At the PBEsol level, the band of the wag of SiH2 bonded to two Si (mixed with the twist of SiH2 bonded to two Si; one mode per cell) at the reacting site after the step Si2H6(g) → Si2H5* + H* (at the two atoms of one dimer (bare Si and bare Si)) on clean Si(001)-2×1 (2.4 nm² cell) (remark: the product may have lower forms) shows a ν̃_harm of 606 1/cm.
According to r2SCAN+rVV10, the band of the bend of OH bonded to Hf (3 modes per cell) on hydroxylated monoclinic HfO2(-111), with 2.3 terminal OH and 2.3 bridging OH per nm² (1.3 nm² cell) (remark: such values missed their lab check in r2SCAN+rVV10) has a mean harmonic wavenumber weighted by IR intensity of 693 1/cm.
At the HSE06 at r2SCAN's lattice level, S on O's site next to interstitial O in α-quartz SiO2 (P3221) (charge 0, C1 symmetry, local vibrational mode: the only one, mainly a stretch of Si-O, in a phonon gap) (remark: its lab check passed, but had no case like this) shows a ν_harm of 978 1/cm.
At the rev-vdW-DF2 level, the band of the antisymmetric Si-C stretch of CH3 bonded to Si (mixed with the rock of CH3 bonded to Si; one mode per cell) at the reacting site after the step O-H* + SiMe3(NMe2) → O-SiMe3* + HNMe2 on hydroxylated monoclinic ZrO2(-111), with 4.5 bridging OH per nm² (1.3 nm² cell) (remark: such values missed their lab check in r2SCAN+rVV10; the product may have lower forms) shows a ν̃_harm of 664 1/cm.
According to PBEsol, the band of the in-plane vibration of H bonded to three Ru (4 modes per cell) at the reacting site after the step H2 → H* + H* (H2 dissociates at a bond to H) on clean Ru(0001) (cell area 1.0 nm²) (remark: such values missed their lab check in r2SCAN+rVV10; the product may have lower forms) has a mean harmonic wavenumber weighted by IR intensity of 827 1/cm.
At the HSE06 at r2SCAN's lattice level, Si on Ga's site in zinc-blende GaAs (F-43m) (charge +1, Td symmetry, local vibrational mode: the only one, 3-fold degenerate) shows a harmonic mode frequency ω (64-site supercell, Brillouin zone sampled at one point) of 390 1/cm.
At the PBEsol level, the band of the Si-N stretch of N bonded to Hf and two Si (mixed with the Hf-N stretch of N bonded to Hf and two Si; skeletal bend at Si bonded to four N; one mode per cell) at the reacting site after the step Hf(NEtMe)4 → Hf(NEtMe)3* + NEtMe* on bare (0001) surface of β-Si3N4 (cell area 1.5 nm²) (remark: such values missed their lab check in r2SCAN+rVV10; the product may have lower forms; less sure, as it couples to atoms that were held) shows a ν̃_harm of 742 1/cm.
At the r2SCAN level, F on N's site next to F on N's site in wurtzite GaN (P63mc) (charge +2, C1 symmetry, local vibrational mode: the highest of 2, in a phonon gap) (remark: its lab check passed, but had no case like this) shows a ν_harm of 379 1/cm.
At the PBEsol level, the band of the Si-O stretch of O bonded to two Al and Si (mixed with the skeletal bend at Si bonded to two C, N and O; one mode per cell) at the reacting site after the step O-H* + SiMe2(NMe2)2 → O-SiMe2(NMe2)* + HNMe2 on hydroxylated α-Al2O3(0001), with 15.3 bridging OH per nm² (1.4 nm² cell) (remark: such values missed their lab check in r2SCAN+rVV10; the product may have lower forms) shows a ν̃_harm of 896 1/cm.
At the PBEsol level, the band of the bend of NH bonded to Al and Hf (mixed with the rock of NH2 bonded to Al; the lower in wavenumber of 2 such; one mode per cell) at the reacting site after the step N-H* + Hf(NMe2)4 → N-Hf(NMe2)3* + HNMe2 on AlN(10-10) fully covered with Al–NH2 and N–H groups (one adsorbate per top-layer Al or N) (cell area 0.9 nm²) (remark: the product may have lower forms) shows a ν̃_harm of 673 1/cm.
According to PBEsol at r2SCAN's lattice, Ti on Si's site next to interstitial O in 4H-SiC (P63mc) (4H polytype, charge 0, Cs symmetry, local vibrational mode: the highest of 2, an asymmetric C-O-Si stretch) (remark: the structure may be metastable in r2SCAN) has a ν_harm of 1218 1/cm.
At the ωB97X-D3(BJ) level, gaseous AlF2⁺ (singlet, cation of: aluminium difluoride) shows a vibrational wavenumber in the harmonic approximation (mode 1 out of 4, lowest first) of 188 1/cm, a vibrational wavenumber in the harmonic approximation (mode 2 out of 4, lowest first) of 192 1/cm, a vibrational wavenumber in the harmonic approximation (mode 3 out of 4, lowest first) of 763 1/cm and a vibrational wavenumber in the harmonic approximation (mode 4 out of 4, lowest first) of 1168 1/cm.